DFT results

compound  system  functional  remark  result
free-standing (010) slab of monoclinic (P21/c) ZrO₂ with 5 cation layers  no adsorbates  r2SCAN+rVV10  not checked against measurements; it may have no barrier to the lower form; only metastable  mean d(M–O_2c) on the higher-E_vac face 1.99 Å; avg. O Bader charge (bound to 2 cations, higher-E_vac face) -1.24 e; mean d(M–O_4c) on the higher-E_vac face 2.24 Å; avg. O Bader charge (bound to 4 cations, higher-E_vac face) -1.38 e
vacuum-separated Hf₀.₅Zr₀.₅O₂ (111) slab containing 2 cation planes and constructed from the non-centrosymmetric orthorhombic structure (space group Pca2_1)  polarization along c, alternating Hf and Zr planes, 1×2 supercell, 1 O²⁻ moved from the negative to the positive surface per 91 Å² cell  r2SCAN+rVV10  not checked against measurements; it may have no barrier to the lower form; only metastable  average metal–oxygen bond distance for O bonded to 2 cations at the positively poled surface 2.03 Å; mean Bader charge of 2-coordinate oxygen at the positively polarised face -1.27 e; average metal–oxygen bond distance for O bonded to 3 cations at the positively poled surface 2.15 Å; mean Bader charge of 3-coordinate oxygen at the positively polarised face -1.32 e; average metal–oxygen bond distance for O bonded to 4 cations at the positively poled surface 2.21 Å; mean Bader charge of 4-coordinate oxygen at the positively polarised face -1.34 e